Calculated properties

* K4InI3Br2 (space group C2/m): GAM mean electronic relative permittivity 3.341, long-wavelength refractive index (mean over directions) 1.828
* monoclinic Cs4AuCuAs2 (space group C2/m): AK13 mean electronic relative permittivity 5.321, long-wavelength refractive index (mean over directions) 2.307
* In2S3 (space group C2/m): r2SCAN+D3(BJ) mean electronic relative permittivity 7.096, long-wavelength refractive index (mean over directions) 2.664; vs experimental value: In2S3 (I41/amd): electronic permittivity = 6.5; In2S3 (γ, P-3m1): refractive index = 3.06 (300 K, As-doped)
* NaIn2I3 (space group Immm), -3% biaxial strain in the (010) plane: LDA mean electronic relative permittivity 7.723, long-wavelength refractive index (mean over directions) 2.779
* hexagonal Ca3GaAsO3 (space group P63/mmc): r2SCAN (remark: doubtful) mean electronic relative permittivity 5.574, long-wavelength refractive index (mean over directions) 2.361
* In2Al2PAs3 (space group Cm), on the lattice of Ga2Al2PAs3: PBEsol (remark: doubtful) mean electronic relative permittivity 10.21, long-wavelength refractive index (mean over directions) 3.195
* Mg2Sb3As (space group C2): PBEsol (remark: doubtful) mean electronic relative permittivity 17.75, long-wavelength refractive index (mean over directions) 4.213
* orthorhombic ordered Mg0.5Cd0.25Zn0.25Te0.25Se0.75 (space group Pmm2): r2SCAN mean electronic relative permittivity 5.484, long-wavelength refractive index (mean over directions) 2.342